gas-phase reaction cyclo[C(CH2CH3)CH2CH2CHCHCH] → cyclo[C(CH2CH3)CH2CHCHCHCH] + H; optB88-vdW//PBE0-D3(BJ) (remark: not checked against measurements); reaction enthalpy at 298 K 299.2 kJ/mol
gas-phase reaction Sc(NMe2)3 → ScH(NMe2)2 + MeN=CH2; ωB97M(2)//PBE0-D3(BJ) (remark: not checked against measurements); reaction enthalpy at 298 K 194.3 kJ/mol
gas-phase reaction GaH2(OtBu) → GaH + tBuOH; r2SCAN-D4//PBE0-D3(BJ) (remark: not checked against measurements); reaction enthalpy at 298 K 144.1 kJ/mol
the gas-phase ligand exchange MoCl5 + AlH(CH3)2 → MoHCl4 + Al(CH3)2Cl; PBE0-D3(BJ)//ωB97X-D3(BJ) (remark: not checked against measurements); reaction enthalpy at 298 K -114.8 kJ/mol
gas-phase proton-transfer reaction HfF4 + HI → HfF3I + HF; PBE0-D3(BJ)//ωB97X-D3(BJ) (remark: the same calculation in ωB97M-V missed its lab check on transition metals' reaction enthalpies); reaction enthalpy at 298 K 32.6 kJ/mol
the gas-phase reaction Ru(dmbd)(CO)2 + Si(NH2)4 → RuH(NHSi(NH2)3)(dmbd)(CO)2, second reactant: a molecular model of an amino group; surface modeled: silicon nitride; dmbd: 2,3-dimethylbutadiene; PBE0-D3(BJ)//ωB97X-D3(BJ) (remark: not checked against measurements; the pair has a much lower bound form, so the molecule may stay on the site instead; the new group bends back onto the metal, which a surface may not allow; the path may end in a higher isomer of the product); reaction enthalpy at 298 K 13.1 kJ/mol
gas-phase reaction SiCl(CH3)3 + Si(OCH3)(OSiH3)3 → Si(CH3)3(OSi(OSiH3)3) + CH3Cl, second reactant: a molecular model of a methoxy group; surface modeled: silica; ωB97M-V//ωB97X-D3(BJ) (remark: not checked against measurements); reaction enthalpy at 298 K -42.5 kJ/mol; Gibbs energy of reaction at 100 °C and 1 bar -30.6 kJ/mol; Gibbs energy of reaction at 200 °C and 1 bar -27.2 kJ/mol; Gibbs energy of reaction at 300 °C and 1 bar -23.7 kJ/mol; Gibbs energy of reaction at 400 °C and 1 bar -20.2 kJ/mol
gas-phase reaction CH3C(CH3)2CH3 → CH3C(CH3)CH3 + CH3; r2SCAN-D4//PBE0-D3(BJ); reaction enthalpy at 298 K 320.9 kJ/mol
the gas-phase reaction CH2CHNH2 → CH2CHNH + H; PBE0-D3(BJ); reaction enthalpy at 298 K 360.0 kJ/mol; reaction entropy at 298 K and 1 bar 109 J/(mol K)
addition MoO2I2(g) + CH3OH(g) → Mo(OHCH2O)(OH)I2(g); ωB97M-V//ωB97X-D3(BJ) (remark: not checked against measurements); reaction enthalpy at 298 K -12.0 kJ/mol; Gibbs energy of reaction at 100 °C and 1 bar 46.9 kJ/mol; Gibbs energy of reaction at 200 °C and 1 bar 63.2 kJ/mol; Gibbs energy of reaction at 300 °C and 1 bar 79.2 kJ/mol; Gibbs energy of reaction at 400 °C and 1 bar 95.1 kJ/mol
the gas-phase reaction Ir(acac)(CO)2 → Ir(CO)2 + acac, acac: acetylacetonate; r2SCAN-D4//PBE0-D3(BJ) (remark: not checked against measurements; spin-orbit coupling is treated only roughly); reaction enthalpy at 298 K 447.3 kJ/mol
gas-phase reaction Al(N(CH3)2)2I → Al(N(CH3)2)2 + I; CCSD(T)//PBE0-D3(BJ) (remark: not checked against measurements); reaction enthalpy at 298 K 361.3 kJ/mol
gas-phase abstraction Pt(CH3)2(cod) + H → Pt(CH2)(CH3)(cod) + H2, cod: 1,5-cyclooctadiene; ωB97M-V//ωB97X-D3(BJ) (remark: this method missed its lab check on transition metals' reaction enthalpies); reaction enthalpy at 298 K -26.2 kJ/mol; Gibbs energy of reaction at 100 °C and 1 bar -35.2 kJ/mol; Gibbs energy of reaction at 200 °C and 1 bar -37.8 kJ/mol; Gibbs energy of reaction at 300 °C and 1 bar -40.6 kJ/mol; Gibbs energy of reaction at 400 °C and 1 bar -43.4 kJ/mol
gas-phase reaction SiMe3(StBu) → SiMe3(SH) + Me2C=CH2; CCSD(T)//PBE0-D3(BJ) (remark: not checked against measurements); reaction enthalpy at 298 K 66.6 kJ/mol
gas-phase reaction SiI3OCH(CH2N(CH3)2)(CH3) → SiI3OCH(CH2NCH3)(CH3) + CH3; RPBE//PBE0-D3(BJ) (remark: not checked against measurements; a species has a lower, rearranged form); reaction enthalpy at 298 K 247.1 kJ/mol
gas-phase abstraction reaction of Cl atoms with In(CH3)3 to give In(CH2)(CH3)2 and HCl; CCSD(T)//ωB97X-D3(BJ); reaction enthalpy at 298 K -10.2 kJ/mol